Computed values

r2SCAN meta-GGA predicts that the (100) surface of titanium thallium carbide (Ti3TlC) (No. 221) has a surface energy per unit area of 1.87 J/m^2.
HSE06 hybrid DFT predicts that MgGeAs2 (I-42d) has a calculated min. direct gap of 1.51 eV.